DFT results

Nb4Te3SSe4, sheet by PBE (remark: doubtful: it includes the strain energy of another functional's geometry) => mixing energy relative to isostructural NbSSe and NbTeSe sheets -6.736 meV/atom
Nb2TeSSe2, sheet by LDA (remark: doubtful: the cell and its end members may not have kept one structure) => mixing energy relative to isostructural NbSSe and NbTeSe sheets -13.24 meV/atom